Computed values

P-toluidine adsorbed on amorphous SiO2 with 4.1 OH per nm² (1.45 nm² cell, gas at 10 Pa) was studied in transition-state theory on rev-vdW-DF2//r²SCAN+rVV10 (remark: not checked against measurements; one patch of a glass that a learned potential made; the slab has a lower form), where its log10 of the equilibrium fractional coverage by the intact molecule, ignoring reactions (250 °C) equals -4.6.
A Ga atom (bonded to 4 O; 2.21 Å from the defect) at interstitial H (charge +1; as a hydroxyl; nearest metals Ga at 2.2 Å, Zn at 2.3 Å, Zn at 2.4 Å, In at 3.1 Å and Ga at 3.1 Å) in reduced-density amorphous InGaZnO4 (ρ = 4.75 g cm⁻³) was studied in DFT (r2SCAN) (remark: such values missed their lab check; a learned potential made the glass; includes a lasting rearrangement of the glass), where its quadrupole coupling C_Q of ⁷¹Ga equals 20.0 MHz and its field-gradient asymmetry η equals 0.43.